Compound & Symmetry & System & observed & Theory & Remark & Electron affinity [eV] \\
\hline
(11-20)-oriented trigonal In2GaAs3 surface & P3m1 & 6.3 Å thick film & - & PBE+D3(BJ) & - & 4.43 \\
beta-SnF2 & P212121 & (001) surface, 12.4 Å film & - & GGA-PBE & - & 1.92 \\
(100)-oriented orthorhombic ordered In0.5Al0.5N surface & Pna2_1 & 8.6 Å thick film & - & GGA-PBE & - & 4.23 \\
(11-20)-oriented rhombohedral PbCdTe2 surface & R-3m & 9.0 Å thick film & - & BLYP & - & 3.85 \\
(11-20)-oriented wurtzite GaAs surface & P6_3mc & 8.1 Å thick film & GaAs (F-43m): electron affinity = 4.07 eV (p-type) & PBE0@PBE & - & 3.15 \\
(100)-oriented alpha-PbO2-type GeO2 surface & Pbcn & 6.5 Å thick film & - & GGA-PBEsol & - & 6.48 \\
r-BN & - & two-dimensional (2D) nanosheet, 4-layer-thick film & BN (cubic, F-43m): electron affinity = -0.3 eV & rev-vdW-DF2 & doubtful & 2.01 \\
SiS2 & - & (110) thin film, approximately 14 Å thick & - & GGA-PBEsol & - & 4.34 \\